{"formula": "Pt2FeCo", "sg": "#44", "xc": "DFT-PBEsol", "E_form [eV/atom]": -0.02}
{"formula": "Li4CrFe3O8", "sg": "#10", "case": "-2.4% equibiaxial strain in (001), other strain components zero", "xc": "rigid-ion Morse (force field)", "strain energy [meV atom⁻¹]": 15.96, "average in-plane stress (tensile positive) [GPa]": -13.09}
{"formula": "MoPt3", "sg": "#221", "case": "-1.5% biaxial strain parallel to (001)", "xc": "DFT-PBEsol", "volume [Å^3/atom]": 14.9}
{"formula": "TaPt4S7Se3", "sg": "#156", "case": "under +4.5% shear between [1-100] and [0001]", "xc": "r2SCAN+D3(BJ)", "average nearest-neighbor distance [Å]": 2.430, "min. Se–1NN distance [Å]": 2.470, "maximum first-shell Se–neighbour separation r_max [Å]": 2.617}